Calculated properties

RbTl₂Bi₃Te₆ (space group #164)
functional: r²SCAN+rVV10
bandgap shift for +1% in-plane strain: -51 meV